Simulation summary

In<sub>6</sub>GaAlN<sub>8</sub> (Cm), point defect V<sub>In</sub><sup>0</sup> (site 4 of 6), 32-atom supercell, referenced to the pure elements; DFT (PBEsol); formation enthalpy 6.4 eV